Computed values

spinel CdAl2O4 (Fd-3m) by HSE06 -> computed band gap 4.49 eV
ZrBaSe3 (P63, #173) by r2SCAN -> V/N 29.6 Å^3/atom
VB3 (R-3m, #166), (01-12) surface plane by r2SCAN -> surface formation energy 2.63 J/m2
TlSbP2S6 (P21) by r2SCAN -> V/N 25.5 Å^3/atom
BeRuYB (Pna21, #33) by r2SCAN -> net spin moment 0.00 Bohr magnetons per atom
V3SbO10 (P1, #1), gap: HSE06, wavelength: 248, period: 100, width: 30, height: 150 by r2SCAN with the gap of HSE06, with independent particles -> refractive index n of the film at 248 nm 2.74, extinction coefficient κ of the film at a wavelength of 248 nm 1.73
GaIn15Zn4O4N16 (P1, #1), (010) surface plane by r2SCAN+rVV10 -> surface formation energy 1.50 J/m2
Zn2CaOS2 (P3m1, #156) by r2SCAN -> computed band gap 2.97 eV
ThSm3P4 (Cmmm, #65) by r2SCAN (remark: 4f moments left out) -> net spin moment 0.00 Bohr magnetons per atom
TaCrO4 (P2/m, #10) by r2SCAN+U -> formation energy from the elements -2.79 eV/atom
LiAg3 (I4/mmm) by r2SCAN -> net spin moment 0.00 Bohr magnetons per atom
MoO2F (P4/mmm, #123) by r2SCAN+U -> net spin moment 0.00 Bohr magnetons per atom
ordered Sn0.5Ge0.5Te (R3m, #160) by r2SCAN+rVV10 -> formation energy from the elements -0.15 eV/atom
VO2F (Cc, #9), (110) surface plane by r2SCAN (remark: may be polar) -> surface formation energy 0.34 J/m2
AuZn2 (I4/mmm) by r2SCAN -> bulk modulus 112 GPa
GeS2 (P42/nmc, #137) by DD-r2SCANH with spin-orbit coupling -> computed band gap 2.71 eV [experimental value: GeS2 (amorphous): optical gap 3.15 eV]
CuBi2SbSe5 (Pnma, #62) by r2SCAN+rVV10 -> net spin moment 0.00 Bohr magnetons per atom
Na4SrFe3P4O16 (Pm, #6) by HSE06, on the structure from r2SCAN+U, of the electrons alone, at long wavelengths -> refractive index n 1.661, birefringence 0.026
ordered Ba0.5Sr0.5O (Fd-3m, #227) by r2SCAN+rVV10 -> computed band gap 2.82 eV
Al4Ni2Li (R-3m, #166) by PBEsol -> bulk modulus 116 GPa
AlTi7N8 (P4/mmm) by r2SCAN -> lowest plasma energy ħω_p over all polarisations 2.52 eV, ratio of the second-largest to the largest principal plasma energy 1, solar-weighted absorptance of a planar surface 27 %, visible light transmittance of a film 10 nm thick 73 %, plasmonic figure of merit −ε′/ε″ at 800 nm 5.36, optical reflectivity at a wavelength of 800 nm 93 %
ZnPt5As (P4/mmm, #123) by r2SCAN -> V/N 15.7 Å^3/atom
BiMgNa3Se (Cc, #9), (10-1) surface plane by r2SCAN+rVV10 -> surface formation energy 0.32 J/m2
Al9Co2Sr (Cmc21, #36) by r2SCAN -> formation energy from the elements -0.20 eV/atom
W4PCl11 (C2/m, #12) by r2SCAN+U+rVV10 -> formation energy from the elements -0.92 eV/atom
BePbBr4 (I41/amd, #141) by r2SCAN+rVV10 -> formation energy from the elements -1.05 eV/atom
InBiS2 (R-3m, #166), (10-14) surface plane by r2SCAN+rVV10 (remark: perhaps lowered by a distortion) -> surface formation energy 0.35 J/m2
Sn7Ti6O26 (C2/c, #15) by r2SCAN -> computed band gap 3.08 eV
CdBeGe2As4 (I-4, #82) by HSE06 -> net spin moment 0.00 Bohr magnetons per atom
Ta2Os3IrZn2 (P-4m2) by r2SCAN -> mass density 17.60 g/cc, energy above the convex hull of competing phases 22 meV per atom, energy of cohesion 6.58 eV/atom, density of states at the Fermi level 0.48 per eV per atom
CaGeN2 (Pca21), (100) surface by r2SCAN -> surface formation energy 1.07 J/m2
TcMo7 (Im-3m, #229) by r2SCAN -> net spin moment 0.00 Bohr magnetons per atom